Computed values

[DFT-r2SCAN] tetragonal CaPtSi₃ [I4mm, #107]: density = 6.04 g/cm3, decomposition energy ΔEd (compound minus competing phases) = 12 meV/atom, E_coh = 5.04 eV atom⁻¹, density of states at the Fermi level = 0.27 per eV per atom
[r2SCAN+rVV10] trigonal IrGe₄ [P3₁21, #152]: density = 9.25 g/cm3, decomposition energy ΔEd (compound minus competing phases) = 25 meV/atom, E_coh = 4.91 eV atom⁻¹, density of states at the Fermi level = 0.24 per eV per atom
[DFT-PBEsol] tetragonal In₄GeSb₂Te [I4̄2m, #121]: density = 5.60 g/cm3, decomposition energy ΔEd (compound minus competing phases) = 26 meV/atom, density of states at the Fermi level = 0.00 per eV per atom
[r2SCAN+rVV10] wurtzite LiBr: density = 2.94 g/cm3, decomposition energy ΔEd (compound minus competing phases) = 13 meV/atom, E_coh = 3.27 eV atom⁻¹; vs experiment: LiBr (Fm-3m): density = 3.46 g/cm³ (theoretical density), cohesive energy = 3.25 eV per atom (from formation heats)
[r2SCAN+rVV10] AgCdGaTe3 [Cm]: density = 5.88 g/cm3, decomposition energy ΔEd (compound minus competing phases) = 22 meV/atom, E_coh = 2.86 eV atom⁻¹
[DFT-r2SCAN] triclinic Bi₃VO₇ [P1̄, #2]: density = 7.63 g/cm3, decomposition energy ΔEd (compound minus competing phases) = -18 meV/atom, E_coh = 4.62 eV atom⁻¹
[DFT-r2SCAN] alpha-AgF₂ [Pbca, #61]: density = 5.79 g/cm3, decomposition energy ΔEd (compound minus competing phases) = -67 meV/atom, E_coh = 2.85 eV atom⁻¹; vs experiment: density = 5.942 g/cm³ (orthorhombic)
[DFT-r2SCAN] rock-salt ZnO [Fm3̄m, #225]: density = 6.96 g/cm3, decomposition energy ΔEd (compound minus competing phases) = 103 meV/atom, E_coh = 3.69 eV atom⁻¹; vs experiment: density = 6.91 g/cm³ (rock salt); ZnO (P63mc): cohesive energy = 728.18 kJ/mol, or 3.7735 eV per atom (enthalpy of atomisation at 298.15 K)